1. B diffusion along the (10-12)[1-210] symmetric tilt grain boundary in hcp Ru: RPBE (remark: the same calculation in r2SCAN missed its lab check) segregation energy from its most stable site in bulk Ru (negative if bound) -0.86 eV